formula; symmetry; system; functional; net moment [μB/atom]
MnFe3Sn4; R3; -; r2SCAN; 1.12
Ir3Co4Ni; P4mm; using the Ir3Co4Pt cell parameters; r2SCAN; 1.46
YFe2C6; P6/mmm; on the lattice of YFe2O6; r2SCAN; 0.73
Fe7Co2Al3; C2/m; -; v2-sregTM; 1.36